GaAl3As2P2 (Pm) by HSE06@PBE -> calculated Eg 2.11 eV